Calculated properties

r2SCAN run on zinc-blende GaAs in F4̄3m, (O_As–V_Ga) defect complex, total magnetization (μB): 2 for q = 0, 1 for q = -1 (remark: this method missed its lab check) finished: transition level ε(0/−) measured from the VBM = 0.04 eV, transition level ε(0/−) measured down from the CBM = 0.92 eV
r2SCAN+rVV10 run on (Y, Al) co-substituted perovskite BaTiO₃ (1 Y on Ba sites and 1 Al on Ti sites per 8 formula units), 1 SQS cell, stress = 0 (remark: not checked against measurements) finished: energy of formation from the perovskites, 0.875 BaTiO₃ + 0.125 YAlO₃ = 199.6 meV per formula unit
r2SCAN + T-matrix and Boltzmann transport run on zinc-blende Ge₀.₅Si₀.₅, point defect Pᵢ, ordered model, q = -1, n_def = 1×10²⁰ cm⁻³, without phonon-carrier scattering (remark: this method missed its lab check on dopants that give free carriers; the real, disordered material conducts heat much less well) finished: lattice thermal conductivity κL at 300 K with the defect modeled as a massless force-constant perturbation = 30.7 W/m·K
HISS run on C-site vacancy in the interface region of SiO₂ on a 4H-SiC(11̄00) substrate, 2.0 Å into the 4H-SiC from interface 1, at a site bonded to 4 Si, Fermi level at the VBM of 4H-SiC, against graphite (remark: one site in one model; the defect moves or rebonds away from this site; includes a wider rearrangement of the stack; not checked against measurements) finished: formation energy of the defect with charge q = +2 = 0.82 eV
HSE06 run on zircon-type HfSiO₄, point defect Fe_Hf, charge 0, spin 3, about C1 symmetry, nucleus: Si with 4 O at 1.59 to 1.67 Å, 3.28 Å from the atom with the most spin (remark: the ground state is unsure; the isotropic part lacks core polarization) finished: ²⁹Si principal hyperfine coupling constant (smallest in magnitude) = 3.81 MHz, ²⁹Si principal hyperfine coupling constant (intermediate in magnitude) = 4.59 MHz, largest-magnitude principal value of the ²⁹Si hyperfine tensor = 4.96 MHz
r2SCAN+rVV10//rev-vdW-DF2 run on N₂ on Ru(0001) with 1.3 hfac nm⁻² preadsorbed, 1.59 nm² cell, hfac: hexafluoroacetylacetonate (remark: the same calculation in rev-vdW-DF2 missed its lab check on clean surfaces; the clean surface's cell may differ in width) finished: change in adsorbate binding energy from the clean surface (positive = weakened, negative = strengthened) = -0.08 eV
HSE06 run on monoclinic HfO₂, (Ti_Hf–Hᵢ) defect complex, total magnetization (μB): 0 for q = -1, 1 for q = -2, metastable minimum for q = -2 (remark: one charge is never the lowest (negative U); the pair isn't bound at some charges; the host also self-traps holes; such barriers missed their lab check, and real ones can be far lower) finished: hole capture barrier from Marcus theory (initial charge state -2) = 2.10 eV
HISS run on an O vacancy near the interface of orthorhombic Hf0.5Zr0.5O2(100) on amorphous SiO2, 1.8 Å into the amorphous SiO2 from interface 1, total charge 0, reaction: Si-Si + HF → Si-F + H-Si (remark: one path at one site in one model; an end point may not be fully relaxed; may include a change elsewhere in the stack; not checked against measurements) finished: EIS relative to neutral site + HF(g) = -0.31 eV, transition-state energy, ETS, with the bare neutral site and HF in the gas phase as the energy zero = 1.51 eV
HSE06 run on wurtzite AlN in P6₃mc, (Ca_Al–S_N) defect complex, charge +1, spin 1/2, about Cs symmetry, nucleus: Al with 4 N at 1.85 to 1.97 Å, 1.97 Å from the atom with the most spin (remark: the isotropic part lacks core polarization) finished: isotropic component of the aluminum-27 hyperfine interaction = -18.0 MHz, ²⁷Al dipolar hyperfine coupling b (A∥ = a_iso + 2b) = 0.80 MHz
PBEsol ΔSCF on r2SCAN geometries run on orthorhombic-phase Hf₀.₅Zr₀.₅O₂ layer contacted on both sides by tungsten (001), O atom (bonded to 2 Hf at 2.12 to 2.26 Å and 2 Zr at 2.17 to 2.23 Å; 3.6 Å from the defect's centre; 4.1 Å into the orthorhombic Hf0.5Zr0.5O2 from the electrode's outer plane that the polarization points towards) at interstitial H (1.4 Å outside the electrode's outer plane that the polarization points towards) in a stack (remark: atoms' shifts narrowly missed their lab check; one small model of the interface) finished: change in the same atom's O 1s binding energy on introducing the defect = 0.05 eV, O 1s ΔBE, initial-state part (with defect minus without, same atom) = 0.03 eV, ΔEB^final(O 1s), screening term only, vs. the same atom without the defect = 0.02 eV
r2SCAN-D4/SMD//B3LYP-D4 with no outer waters run on the aqueous conversion of [Rh(C2H7NO)(H2O)4]³⁺ (octahedral, singlet, ligand bound by 1 alcohol OH and 1 amine N, protonated at coordinated alcohol O) to [Rh(C2H7NO)(H2O)5]³⁺ (octahedral, singlet, ligand bound by 1 amine N, protonated at alcohol O), balanced by liquid water; ligand, in any protonation state: ethanolamine (remark: not checked against measurements; a structure keeps a stray imaginary mode) finished: standard Gibbs energy change (ΔG°, 25 °C) = 10.5 kJ mol⁻¹
HSE06 on r2SCAN+rVV10 geometries run on 1L AlInTe₃ (α-In₂Se₃ prototype, bottom→top Te-Al-Te-In-Te), relaxed from a polar seed structure with metal-anion tetrahedra below and octahedra above (remark: not checked against measurements; another form is lower than the polar one) finished: out-of-plane polarization P_2D (positive upward) = -9.92 pC/m, step in the planar-averaged electrostatic potential, upper vacuum minus lower = -1.120 V